cubic SrPt3O4 (strontium platinum oxide) (Pm-3n) was studied in DFT-PBE, where its ΔEf equals -1.03 eV/atom.